{"compound": "Sc₂SeBr₂", "space_group": "R-3m", "method": "r2SCAN+rVV10", "partial DOS of Sc 3d states at EF per eV and Sc atom": 1.05, "partial DOS of Se 4p states at EF per eV and Se atom": 0.033, "partial DOS of Br 4p states at EF per eV and Br atom": 0.041}
{"compound": "LiV₂Se₄", "space_group": "C2/m", "method": "DFT-r2SCAN", "modulus of the vanadium nuclear quadrupole coupling e²Qq/h [MHz]": 3.79, "highest V NQR frequency [MHz]": 0.746}